DFT-PBEsol gives H₈CdCuO₄Cl₄ (P-1) a length of lattice vector a of 3.985 Å, a unit-cell parameter b of 6.978 Å and a c lattice constant of 8.425 Å. DFT-r2SCAN gives substitutional hafnium (12-fold site) in β-W (1 in every 32 substituted) a length of lattice vector a of 5.067 Å, an average nearest-neighbor distance at the 12-coordinate dopant site of 2.871 Å and a lattice volume change on a per-atom basis of 0.779 %. DFT-r2SCAN predicts that a substitutional tellurium impurity at the calcium site in calcium fluoride (CaF₂) (Fm-3m) (1 in every 8 substituted) has a length of lattice vector a of 5.530 Å, an average nearest-neighbor distance at the 8-coordinate dopant site of 2.539 Å and a lattice volume change on a per-atom basis of 5.047 %. DFT-r2SCAN gives MgZn₃Si₂O₈ (Imm2) a length of lattice vector a of 5.628 Å, a unit-cell parameter b of 5.753 Å and a c lattice constant of 8.445 Å. DFT-r2SCAN predicts that substitutional hafnium in Co (Fm-3m) (1 in every 27 substituted) has a length of lattice vector a of 3.550 Å, an average nearest-neighbor distance at the 12-coordinate dopant site of 2.584 Å and a lattice volume change on a per-atom basis of 3.254 %. DFT-r2SCAN predicts that Y₂IrNi intermetallic (P4/mmm) has a length of lattice vector a of 4.793 Å and a c lattice constant of 3.414 Å. DFT-r2SCAN gives a substitutional lead impurity at the antimony site in ScTl₂SbTe₄ (P2/m) (1 in every 4 substituted) a length of lattice vector a of 7.679 Å, a unit-cell parameter b of 4.366 Å, a c lattice constant of 8.299 Å, an average nearest-neighbor distance at the 6-coordinate dopant site of 3.193 Å and a lattice volume change on a per-atom basis of -0.149 %. DFT-r2SCAN gives hafnium niobium boride (HfNb₂B₄) (Immm) a length of lattice vector a of 3.162 Å, a unit-cell parameter b of 3.357 Å and a c lattice constant of 14.18 Å. DFT-r2SCAN predicts that Si substituting for Ga (11-fold site) in Mg7Ga4 (P-6m2) (1 in 12) has a length of lattice vector a of 8.891 Å, a c lattice constant of 3.199 Å, an average nearest-neighbor distance at the 11-coordinate dopant site of 2.930 Å and a lattice volume change on a per-atom basis of -0.491 %. DFT-r2SCAN predicts that cadmium mercury zinc telluride (CdHg₂ZnTe₄) (R3m) has a length of lattice vector a of 4.566 Å and a c lattice constant of 44.80 Å. r²SCAN+D3(BJ) predicts that a substitutional gallium impurity at the tin site in SnPtS₂Te₂ (P3m1) (x_Ga = 25%) has a length of lattice vector a of 3.808 Å, a c lattice constant of 11.63 Å, an average nearest-neighbor distance at the 6-coordinate dopant site of 2.546 Å and a lattice volume change on a per-atom basis of -3.711 %. DFT-r2SCAN gives Cd8AlZn15S24 (P3m1) a length of lattice vector a of 7.837 Å and a c lattice constant of 19.51 Å. DFT-r2SCAN predicts that a substitutional carbon impurity at the boron site (6-fold site) in orthorhombic FeB₄ (1 in every 32 substituted) has a length of lattice vector a of 4.589 Å, a unit-cell parameter b of 5.209 Å, a c lattice constant of 2.974 Å, a mean distance between the dopant and the closest atom of 1.661 Å and a lattice volume change on a per-atom basis of 0.085 %. DFT-HSE06 gives a substitutional selenium impurity at the oxygen site in calcium gold oxide (CaAu₂O₄) (I4₁/a) (1 in every 16 substituted) a length of lattice vector a of 6.138 Å, a c lattice constant of 10.23 Å, an average nearest-neighbor distance at the 2-coordinate dopant site of 2.348 Å and a lattice volume change on a per-atom basis of 5.670 %. DFT-r2SCAN gives a substitutional cadmium impurity at the indium site in cubic elpasolite Cs₂KInCl₆ (1 in every 4 substituted) a length of lattice vector a of 10.98 Å, an average nearest-neighbor distance at the 6-coordinate dopant site of 2.564 Å and a lattice volume change on a per-atom basis of 0.218 %. DFT-r2SCAN predicts that Mg₄Rh₂PtAu intermetallic (R-3m) has a length of lattice vector a of 4.425 Å and a c lattice constant of 21.68 Å. r²SCAN+D3(BJ) predicts that a substitutional tellurium impurity at the selenium site (site 3 of 4) in TaMo₃S₄Se₄ (P1) (1 in every 8 substituted) has a length of lattice vector a of 3.292 Å, a unit-cell parameter b of 5.697 Å, a c lattice constant of 13.17 Å, an average nearest-neighbor distance at the 3-coordinate dopant site of 2.702 Å and a lattice volume change on a per-atom basis of 1.843 %. DFT-r2SCAN predicts that NaBaIrH6 (F-43m) has a length of lattice vector a of 7.783 Å. DFT-r2SCAN predicts that a substitutional sodium impurity at the tin site in Ti₃Sn intermetallic (Pm-3m) (1 in every 8 substituted) has a length of lattice vector a of 4.159 Å, an average nearest-neighbor distance at the 12-coordinate dopant site of 2.998 Å and a lattice volume change on a per-atom basis of 0.307 %. DFT-r2SCAN predicts that Rh3Cu5 (R-3m) has a length of lattice vector a of 5.235 Å and a c lattice constant of 12.65 Å. DFT-PBEsol predicts that MnRhPtAl (F-43m) has a length of lattice vector a of 6.039 Å, a crystal density of 11.46 g/cm^3, an average nearest-neighbor distance ⟨dNN⟩ of 2.615 Å and a shortest nearest-neighbor distance of 2.615 Å. DFT-r2SCAN predicts that a substitutional gold impurity at the palladium site (site 2 of 5) in CaPd₁₂Sn₃ intermetallic (P4/mmm) (x_Au = 8.33%) has a length of lattice vector a of 4.071 Å, a c lattice constant of 15.93 Å, an average nearest-neighbor distance at the 12-coordinate dopant site of 2.853 Å and a lattice volume change on a per-atom basis of 1.275 %. DFT-r2SCAN predicts that NbWIr₂ intermetallic (Pmmm) has a length of lattice vector a of 2.801 Å, a unit-cell parameter b of 3.907 Å and a c lattice constant of 5.607 Å. DFT-r2SCAN gives scandium indium nitride (Sc₃InN₄) (Pmmn) a length of lattice vector a of 3.217 Å, a unit-cell parameter b of 4.538 Å, a c lattice constant of 12.81 Å, a crystal density of 5.427 g/cm^3, an average nearest-neighbor distance ⟨dNN⟩ of 2.244 Å and a shortest nearest-neighbor distance of 2.214 Å.